First-principles data

[LDA] SrPtGe3 (I4mm), (100) surface, film 6.7 angstroms in thickness: vacuum work function = 4.20 eV
[MS2] TaMoSe4 (Cm), free-standing 2D crystal, N = 2 layers: vacuum work function = 5.60 eV
[PBE] CuGa2SiN4 (P-6m2), (11-20) surface, film 6.4 angstroms in thickness: vacuum work function = 5.36 eV
[PBEsol] Ta2Se (P4/nmm), (100) surface, film 8.4 angstroms in thickness: vacuum work function = 4.11 eV
[rev-vdW-DF2] ordered Hf0.5Ti0.5N (Pmmn), (001) surface, film 12.5 angstroms in thickness: vacuum work function = 3.73 eV
[PBEsol] theta-Al2Cu (I4/mcm), (101) surface, film 5.7 angstroms in thickness: vacuum work function = 4.32 eV
[rSCAN] cadmium tin arsenide (R-3m), (11-20) surface, film 6.0 angstroms in thickness: vacuum work function = 4.31 eV
[PBEsol] Sr2CuO4, (001) slab, slab thickness of about 12 Å, indexed in the ordered cell, Sr atoms nearest the surface replaced with Pb: vacuum work function = 4.96 eV
[HSE06] YAs, (001) film, about 12 Å thick, with Sc for the outermost Y: vacuum work function = 4.50 eV
[PBEsol] NiSi2 (Fm-3m), (110) surface, 17.3 Å film: vacuum work function = 4.73 eV [experiment: NiSi2 (Fm-3m): work function 5.03 eV]
[LDA] rock-salt hafnium carbide (Fm-3m), (001) surface, film 16.1 angstroms in thickness: vacuum work function = 4.47 eV [experiment: HfC (Fm-3m): work function 3.4 eV]
[PBEsol] WMo2 (C2/m), (010) surface, 8.9 Å film: vacuum work function = 4.82 eV
[PBE] Hf4C3N (R-3m), (11-20) surface, film 8.1 angstroms in thickness: vacuum work function = 3.55 eV
[r2SCAN] LiAg3Pd2H4 (Amm2), (010) surface, film 9.2 angstroms in thickness: vacuum work function = 4.46 eV
[PBEsol] C40 chromium disilicide (P6222), (0001) surface, film 8.5 angstroms in thickness (remark: doubtful): vacuum work function = 4.36 eV [experiment: CrSi2 (P6222): work function 3.7 eV]
[LDA] CoNiB2 (Pmn21), (100) surface, film 4.5 angstroms in thickness: vacuum work function = 5.48 eV
[PBEsol] TaC, (001) film, about 11 Å thick: vacuum work function = 3.70 eV
[PBE] ordered Nb0.5Ta0.5Mo (Fm-3m), (110) surface, film 6.8 angstroms in thickness: vacuum work function = 4.60 eV
[PBE] Au4Ag, (001) slab, thickness ≈ 7 Å, indexed as {110} in the underlying cubic cell: vacuum work function = 4.96 eV
[r2SCAN] TaW (P2/m), (010) surface, film 15.9 angstroms in thickness: vacuum work function = 4.81 eV
[PBE] FeSeS (Pmn21), (100) surface, 8.6 Å film (remark: doubtful): vacuum work function = 4.96 eV
[PBE] FeB-type zirconium monogermanide, (100) surface, film 14.2 angstroms in thickness: vacuum work function = 2.78 eV
[vdW-DF-C09] Pt2GeSi (Pmma), (100) surface, 9.8 Å film: vacuum work function = 4.86 eV
[PBEsol] TiTaSi4 (F222), (110) surface, film 4.1 angstroms in thickness: vacuum work function = 4.18 eV